Simulation summary

| Formula | Symmetry | System | Method | Remark | Result |
|---|---|---|---|---|---|
| Ti3GaO | Cmcm, orthorhombic | - | DFT-PBEsol | - | mean atomic volume 13 Å³/atom |
| Zn3TeSe2 | I212121, orthorhombic | - | DFT (LDA) | - | mean atomic volume 21 Å³/atom |
| Nb3ReSe8 | - | neutral Se vacancy (V_Se) (site 2 of 4) in a sheet, 36-atom cell, from the pure elements | PET-OMat-S (machine-learned potential) | - | E_f 2.5 eV |
| Cr2Rh3 | I4/mmm, tetragonal | neutral Cr antisite on the Rh site (Cr_Rh) (next to 4 Cr and 8 Rh), 25-atom cell, Cr-rich | DFT-r2SCAN | doubtful: the cells may be in different spin or electronic states, so their differences needn't come from the stated change | E_f 0.1 eV |
| HgPbGe4Se4Te2 | Cm | - | DFT-PBEsol | - | density 7.195 g cm⁻³; average distance from each atom to its closest neighbor 2.782 Å; lattice parameter a 21.23 Å; cell length b 4.094 Å; c lattice constant 7.045 Å; ∠(a, c) of the conventional cell 106.9 degrees |
| Co3Si2Ge | P-3m1, trigonal | - | mBEEF | - | mean atomic volume 11 Å³/atom |
| MnRuFeGa | R3m | Si substituting for Ga, 1 in 8 | DFT-PBEsol | - | lattice parameter a 4.081 Å; c lattice constant 9.978 Å; mean dopant-site bond length (CN = 8) 2.445 Å; ΔV_atom/V_atom -0.477 % |
| Zr2PdZn2 | P4/mbm | (101) surface, 10.0 Å film | DFT-HSE06 | - | electron work function 3.6 eV |
| TiRu2Ni3Al4 | - | (110)-oriented slab, about 8 Å thick, with Si for the outermost Al | DFT-PBEsol | - | electron work function 4.7 eV |
| IrRhZnSi | F-43m, cubic | - | PET-MAD-S 1.6 (machine-learned potential) | without LO-TO splitting | ω_max(Γ) 262 cm^-1 |
| CeIr2Sn2 | Cmme, orthorhombic | La replacing Ce (La_Ce), 1 in 6 | DFT-r2SCAN | doubtful: the cells may be in different spin or electronic states, so their differences needn't come from the stated change | density of states N(E) averaged over approximately EF ± 0.4 eV 0.666 states/eV per atom; spin polarization ratio near the Fermi energy 25.75 %; total spin magnetic moment of the cell 4.898 Bohr magnetons; highest spin moment of any atom 0.925 Bohr magnetons |
| Co2PtNi2 | R-3m, rhombohedral | (10-11) facet, 6.7 Å film | r²SCAN+rVV10 | doubtful: it includes the strain energy of another functional's geometry | γ_surf 2.5 J m⁻² |
| cubic perovskite BaNbO3 | - | Al replacing Nb (Al_Nb), 1 in 7 | DFT-r2SCAN | - | density of states N(E) averaged over approximately EF ± 0.4 eV 0.218 states/eV per atom |
| HInO2 | P213 | neutral H vacancy, 64-atom cell | r²SCAN+D4 | - | total spin magnetic moment of the cell 1 Bohr magnetons; highest spin moment of any atom 0.553 Bohr magnetons |
| SrH2S2 | P-3m1 | sheet, 2 layers | BEEF-vdW | - | electron affinity (EA) 1.9 eV |
| TaCo2B4 | Immm, orthorhombic | - | PET-OMat-S (machine-learned potential) | - | lowest optical phonon frequency at Γ (imaginary shown as negative) 160.0 cm^-1 |
| HgBi2 | P-3m1, trigonal | (10-11) facet, 9.4 Å film | DFT (LDA) | - | density of states N(E) averaged over approximately EF ± 0.2 eV 0.355 states/eV per atom |
| Ba5Sb4 | P21/c | S substituting for Sb (7-fold site), 1 in 16 | r²SCAN+rVV10 | - | total spin magnetic moment of the cell 1 Bohr magnetons |
| Sr2ScTaO6 | C2/m, monoclinic | Mo replacing Ta (Mo_Ta), 1 in 4 | DFT-HSE06 | - | lattice parameter a 9.817 Å; cell length b 5.695 Å; c lattice constant 5.717 Å; mean dopant-site bond length (CN = 6) 1.961 Å; ΔV_atom/V_atom -0.450 % |
| YSc4InN6 | Pm, monoclinic | neutral N vacancy (V_N) (next to 2 In, 3 Sc and 1 Y), 24-atom cell, from the pure elements | DFT-PBEsol | - | E_f 2.3 eV |
| cubic perovskite BaMoO3 | Pm-3m | - | DFT-r2SCAN | - | mean atomic volume 13 Å³/atom |
| Fe5Pt4Pd | P2/m | Cr substituting for Fe (next to 4 Fe, 2 Pd and 6 Pt), 1 in 20 | DFT-r2SCAN | - | substitution energy E_sub 0.4 eV |
| SrZn2F6 | C2/m, monoclinic | (010) facet, 8.0 Å film | HISS | - | valence band maximum below the vacuum level 9.8 eV |
| Cr4SnS8 | F-43m, cubic | (001) facet, 5.0 Å film | DFT-r2SCAN | - | electron affinity (EA) 5.1 eV |
| TaRuSi | Pnma | (010) surface, 5.8 Å film | optB88-vdW | - | density of states N(E) averaged over approximately EF ± 0.2 eV 0.955 states/eV per atom |
| FeRh4Si2 | R-3m, rhombohedral | (0001) facet, 6.6 Å film | DFT-HSE06 | - | net magnetic moment μ 0.8 μB per atom |
| Ba2RhNi | R3m, rhombohedral | - | DFT-r2SCAN | - | density of states N(E) averaged over approximately EF ± 0.2 eV 0.430 states/eV per atom; mean magnitude of the group velocity on the Fermi surface 3.233 10⁵ m/s; spin polarization ratio near the Fermi energy 15.83 %; highest spin moment of any atom 0.074 Bohr magnetons |
| NpSi3 | P4/mmm | Ti substituting for Np, 1 in 8 | DFT-r2SCAN | - | density of states N(E) averaged over approximately EF ± 0.4 eV 0.672 states/eV per atom; spin polarization ratio near the Fermi energy 7.19 %; total spin magnetic moment of the cell 3.051 Bohr magnetons; highest spin moment of any atom 3.011 Bohr magnetons |
| Rb2CaAgF6 | P4/mmm | neutral Rb vacancy, 30-atom cell, from the pure elements | DFT-r2SCAN | doubtful: it includes the strain energy of another functional's geometry | E_f 5.1 eV |
| SrIn5 | P6/mmm, hexagonal | - | r²SCAN+SOC | - | formation enthalpy -0.3 eV per atom |
| In2Al3P4Sb | R3m, rhombohedral | - | DFT-PBEsol | - | mean atomic volume 24 Å³/atom |
| SrTe2 | Pnma, orthorhombic | - | DFT-HSE06 | - | lattice parameter a 8.069 Å; cell length b 4.414 Å; c lattice constant 11.20 Å |